{"compound": "Ga4LiRh8Sc3", "space_group": "No. 221", "system": "Vac_Ga[0], gallium-rich environment", "method": "r²SCAN", "formation energy [eV]": 4.2}
{"compound": "MnO8Sn3", "space_group": "No. 14", "system": "Vac_O[0], oxygen-rich environment", "method": "r2SCAN+rVV10", "formation energy [eV]": 2.8}
{"compound": "Mg2Ni3Pt", "space_group": "No. 166", "system": "Vac_Mg[0], magnesium-rich environment", "method": "r²SCAN", "formation energy [eV]": 2.2}
{"compound": "BaIn9Ir2", "space_group": "No. 191", "system": "Vac_In[0], indium-rich environment", "method": "r²SCAN", "formation energy [eV]": 1.0}
{"compound": "Rb3Ac2AuS4", "space_group": "P21/m", "system": "neutral S vacancy, S-rich", "method": "r²SCAN", "formation energy [eV]": 5.1}
{"compound": "FePt2W", "space_group": "No. 59", "system": "Vac_Fe[0], iron-rich environment", "method": "r²SCAN", "formation energy [eV]": 1.4}
{"compound": "AlCu2NiS4", "space_group": "No. 82", "system": "Vac_Cu[0], copper-rich environment", "method": "r²SCAN", "formation energy [eV]": 1.4}
{"compound": "Mg7MnO8", "space_group": "No. 225", "system": "Vac_Mn[0], manganese-rich environment", "method": "r2SCAN+U", "formation energy [eV]": 3.0}